DFT results

niobium occupying one zirconium site in a single layer of β-ZrNCl in vacuum by DFT-HSE06 -> equilibrium charge state at midgap 1 e, largest stable q (signed) 1 e, lowest stable charge state 0.00 e
N dangling bond (backed by three Si) near the interface of Si3N4 on Si(111), 5.2 Å into the amorphous Si3N4 from interface 1, total charge 0, reaction: N• + H2 → N-H + H by DFT-r2SCAN (remark: one path at one site in one model; not checked against measurements) -> backward barrier 0.18 eV
reaction Mo((CH3)3CN)2(N(CH3)2)* → Mo((CH3)3CN)(N(CH3)2)* + (CH3)3CN* on Mo(111) by harmonic transition-state theory on RPBE//rev-vdW-DF2 -> log10 of the forward rate constant in s⁻¹ at 200 °C 10.9, log10 of the forward rate constant in s⁻¹ at 300 °C 11.2, log10 of the forward rate constant in s⁻¹ at 400 °C 11.5, common logarithm of the rate constant of the back reaction in s⁻¹ per site, at 300 °C and unit coverages 6.4
gas-phase reaction SiHCl3 + HCOOH → SiHCl2OCHO + HCl by ωB97X-D3(BJ) -> entropy of activation at 298 K and 1 bar (singlet pathway, from separated reactants) -175.9 J/(mol K), zero-point energy correction to the activation enthalpy from separated reactants (singlet pathway) 4.0 kJ/mol
isolated system of one neutral lithium atom and one neutral palladium atom, lowest electronic state found, relative to the separate atoms by scalar-relativistic PBE0 (remark: not checked against measurements) -> pair interaction energy at an interatomic distance of 0.1 Å 9308.7 eV, pair interaction energy at an interatomic distance of 0.125 Å 6409.6 eV, pair interaction energy at an interatomic distance of 0.15 Å 4643.3 eV, pair interaction energy at an interatomic distance of 0.2 Å 2733.0 eV, pair interaction energy at an interatomic distance of 0.25 Å 1771.9 eV, pair interaction energy at an interatomic distance of 0.3 Å 1193.1 eV
loss of OH from FSO3H to give SO2F in the gas phase, parent molecule: fluorosulfonic acid by PBE0-D3(BJ)//ωB97X-D3(BJ) (remark: not checked against measurements) -> BDE(0 K) 3.78 eV
rearranged form of amorphous SiO2 with F, one impact of a neutral 5 eV Cl atom, incident along the normal, aimed at a point 0.1 Å from the highest Si atom, on a line that passes 0.89 Å from F 0.8 Å above the top and 0.10 Å from Si 0.4 Å below the top, slab at 0 K, at the moment of the greatest force on the projectile by r2SCAN molecular dynamics (remark: one trajectory, not a mean; a learned potential made the glass) -> force acting on the projectile 6.9 eV/Å, d(projectile–nearest F) 1.85 Å, depth z of the projectile (z = 0 at the topmost host atom, z > 0 below) -2.28 Å, E_kin of the projectile 2.71 eV
diffusion of the Al vacancy along the coincidence interface of Al-terminated θ-CuAl2(001) with Ti(0001), matched at 3:15 surface cells, rotated by 15°, Ti strained by 0.1% and -3.6% by RPBE (remark: the same calculation in r2SCAN missed its lab check; an idealized interface; metastable, as the host can rebuild around the defect; not relaxed in its magnetic state; the interface was relaxed in a higher electronic state) -> energy barrier to migration along [010] 0.96 eV, energy barrier to migration along [-100] 0.96 eV, lowest-direction migration energy relative to bulk 0.45 eV, migration barrier in the easiest direction minus the bulk's, plus the segregation energy -0.07 eV